Simulation summary

With rVV10, we obtain for C8H5ClN4 [#2] (at 3 gigapascals) (remark: without LO-TO splitting) a highest Γ-point phonon frequency of 3161 cm^-1.

Calculations on Hf4FeCu3 [#123] with optB88-vdW yield a density of electronic states g(E) within roughly 0.2 eV on either side of the Fermi level of 1.058 states/eV per atom, a spin polarization near the Fermi level of 3.90 % and a highest spin magnetic moment among all atomic sites of 0.855 μB.